DFT results

With r2SCAN+rVV10, we obtain for C18H54B2P2Si4 (P-1) an E$_f$ of -0.2 eV per atom.
Calculations on Li2NbO3 (C2/m) with DFT-r2SCAN yield an E$_f$ of -2.5 eV per atom.